1. orthorhombic Zn$_3$LaBa (Cmcm, No. 63): r2SCAN+rVV10, with faces that a learned potential relaxed and DFT didn't formation energy of a 5 nm nanoparticle from MLIP-relaxed slabs (no DFT relaxation) -0.112 eV atom⁻¹
2. triclinic Cu$_2$LiKSi$_4$O$_{10}$F$_2$ (P$\bar{1}$, No. 2): r2SCAN+U, with faces that a learned potential relaxed and DFT didn't formation energy of a 5 nm nanoparticle from MLIP-relaxed slabs (no DFT relaxation) -2.578 eV atom⁻¹